DFT-HSE06 gives PdAg3Pt8Ge4 (Cm, No. 8) a D(E) averaged from about 0.4 eV below to about 0.4 eV above EF of 0.269 states/eV per atom and an energy of mixing ΔE_mix (reference states: Pt2PdGe and Pt2AgGe, both in space group C2/m) of 2.590 meV per atom.